Computed values

compound & symmetry & system & method & E$_{surf}$ [J/m²] \\
\hline
MgAl$_{10}$O$_{16}$ & R3m, no. 160 & (11$\bar{2}$0) surface plane & DFT-r2SCAN & 2.01 \\
Ta$_{2}$NbPd$_{3}$ & Pmma, no. 51 & (001) surface plane & DFT-r2SCAN & 2.35 \\
MgTa2O6 & P321 & (02-21) surface & DFT-r2SCAN & 1.51 \\
Y$_{2}$SnI$_{2}$ & R$\bar{3}$m, no. 166 & (0001) surface plane & r2SCAN+rVV10 & 0.11 \\
CuAu-ordered Ga$_{2}$AsP & - & (100) surface plane & DFT-r2SCAN & 0.80 \\
Ti$_{3}$ZnO & Cmcm, no. 63 & (011) surface plane & DFT-r2SCAN & 2.08 \\
Rb$_{2}$ZnGeTe$_{4}$ & I$\bar{4}$2m, no. 121 & (110) surface plane & DFT-r2SCAN & 0.18 \\
TiMoB$_{2}$ & Amm2, no. 38 & (013) surface plane & r2SCAN+rVV10 & 3.93 \\